Ag2HgAuCl6 (P1) / HSE06 hybrid DFT / sizes of the largest moments within atomic spheres (Au) 0.45 μB / sizes of the largest moments within atomic spheres (Cl) 0.11 μB
double perovskite La2CoRuO6 / HSE06 hybrid DFT / sizes of the largest moments within atomic spheres (Co) 2.60 μB / sizes of the largest moments within atomic spheres (Ru) 1.17 μB
NaCuPS4 (I4/mcm) / HSE06 hybrid DFT / sizes of the largest moments within atomic spheres (Cu) 0.44 μB
Ag2Zn2F7 (P-1) / HSE06 hybrid DFT / sizes of the largest moments within atomic spheres (Ag) 0.32 μB / sizes of the largest moments within atomic spheres (F) 0.13 μB
Sr2NiPtO6 (Cm) / HSE06 hybrid DFT / sizes of the largest moments within atomic spheres (Ni) 1.69 μB / sizes of the largest moments within atomic spheres (Pt) 0.64 μB / sizes of the largest moments within atomic spheres (O) 0.22 μB
Cs2CuRuCl6 (P-3m1) / HSE06 hybrid DFT / sizes of the largest moments within atomic spheres (Ru) 0.71 μB / sizes of the largest moments within atomic spheres (Cu) 0.11 μB
Cs2Cd2F7 (C2/m) / HSE06 hybrid DFT / sizes of the largest moments within atomic spheres (F) 0.19 μB / sizes of the largest moments within atomic spheres (Cd) 0.11 μB
Ag2VF6 (P42/mnm) / HSE06 hybrid DFT / sizes of the largest moments within atomic spheres (V) 0.78 μB
Mn2O(PO4) (P-1) / HSE06 hybrid DFT / sizes of the largest moments within atomic spheres (Mn) 4.21 μB
Rb2BaLaF8 (I-4m2) / HSE06 hybrid DFT / sizes of the largest moments within atomic spheres (F) 0.13 μB
Cs2Rb3F6 (C2/m) / HSE06 hybrid DFT / sizes of the largest moments within atomic spheres (F) 0.17 μB
ZnCoF6 (R-3) / HSE06 hybrid DFT / sizes of the largest moments within atomic spheres (Co) 0.93 μB